{"formula": "Ni(CH2CHCH2)Cp adsorbed on Si-terminated NiSi2(111) precovered with 15.6 Ni per nm²", "case": "1.15 nm² cell", "xc": "rev-vdW-DF2", "shortest bond from adsorbate Ni to surface Ni [angstrom]": 2.32, "d_min(Ni–Si), adsorbate Ni to surface Si [angstrom]": 2.39, "d_min(C–Ni), adsorbate C to surface Ni [angstrom]": 2.04, "d_min(H–Ni), adsorbate H to surface Ni [angstrom]": 1.83, "longest C-C bond length in the adsorbate [angstrom]": 1.49, "max. Ni-C bond length (adsorbate) [angstrom]": 2.25}